Simulation summary

compound  space group  method  remark  ΔH_mix relative to Cs3KS2 (P-4m2) and Cs3NaS2 (P-4m2) [meV/atom]
Cs6KNaS4  I-42m  GGA-PBEsol  doubtful: the cell and its end members may not have kept one structure  -1.54